{"formula": "Ag2HgSnS3Te", "sg": "#8", "case": "neutral missing Sn atom (v_Sn), 32 atoms/cell", "xc": "PBEsol", "calculated gap between the highest occupied and lowest unoccupied levels [eV]": 0.055}
{"formula": "MgSnFeF6", "sg": "C2", "case": "neutral F vacancy (site 1 of 3), 27-atom cell", "xc": "HSE03", "calculated gap between the highest occupied and lowest unoccupied levels [eV]": 1.764, "M_tot per cell [μB]": 11, "maximum local spin moment [μB]": 3.557}
{"formula": "CuGa2AsS2", "sg": "#119", "case": "Ga-site Zn (Zn_Ga), 1-in-10 replacement", "xc": "HSE06", "calculated largest spacing between adjacent energy levels near the Fermi level [eV]": 1.249, "calculated gap between the highest occupied and lowest unoccupied levels [eV]": 0.000}
{"formula": "LiRhS2", "sg": "#164", "xc": "PBEsol", "atomic volume [Å³/atom]": 15}
{"formula": "TiNb2Al2", "sg": "#127", "case": "Ti-site Hf (Hf_Ti), 1-in-6 replacement", "xc": "LDA", "average DOS within approximately ±0.4 eV of the Fermi level [states/eV per atom]": 0.771}
{"formula": "TaSn3S4Se4", "sg": "#10", "xc": "r²SCAN", "average DOS within approximately ±0.4 eV of the Fermi level [states/eV per atom]": 0.163}
{"formula": "ordered Cd0.8Hg0.2S0.6Te0.4", "sg": "#8", "case": "Te-site Bi (Bi_Te) (next to 2 Cd and 2 Hg), 1-in-6 replacement", "xc": "PBEsol", "remark": "doubtful", "ΔE_sub [eV]": 1.3}
{"formula": "ZrGe2O6", "case": "film with its surfaces parallel to the (10-11) planes, approximately 12 Å thick, indexed in the ordered unit cell, with Se on the outermost O sites", "xc": "HSEsol+SOC", "CBM depth below vacuum [eV]": 3.4}
{"formula": "MoRu3Al2", "sg": "#123", "case": "(1 1 0) surface plane, 8.4 Å slab", "xc": "OFR2", "workfunction [eV]": 4.7}
{"formula": "Fr2RbSb", "sg": "#194", "case": "(0001) surface plane, 6.0 Å slab", "xc": "r2SCAN+D3(BJ)", "calculated energy gap [eV]": 0.5}
{"formula": "Rb2LiVS4", "sg": "#70", "case": "(0 1 0) surface plane, 16.3 Å slab", "xc": "r²SCAN", "ionization potential (IP) [eV]": 5.3}
{"formula": "L12 NbRu3", "case": "Nb-site Mn (Mn_Nb), 1-in-8 replacement", "xc": "AM05", "remark": "doubtful: it includes the strain energy of another functional's geometry", "ΔE_sub [eV]": 1.3}
{"formula": "Ta2Mo4C3", "sg": "#12", "case": "neutral native Mo interstitial (Mo_i), 27 atoms/cell", "xc": "PBEsol", "average DOS within approximately ±0.4 eV of the Fermi level [states/eV per atom]": 0.487}
{"formula": "Mg4Rh3Ni", "sg": "#166", "case": "Mg-site Ca (Ca_Mg) (next to 3 Ni and 5 Rh), 1-in-16 replacement", "xc": "HSE06", "average DOS within approximately ±0.4 eV of the Fermi level [states/eV per atom]": 0.364}
{"formula": "ordered K0.5Na0.5TaO3", "sg": "#225", "case": "Na-site Pb (Pb_Na), 1-in-4 replacement", "xc": "HSE06", "remark": "doubtful: it includes the strain energy of another functional's geometry", "ΔE_sub [eV]": 2.9}
{"formula": "Ca2Pd6Si", "sg": "#166", "xc": "vdW-DF3-opt1", "average DOS within approximately ±0.4 eV of the Fermi level [states/eV per atom]": 0.237}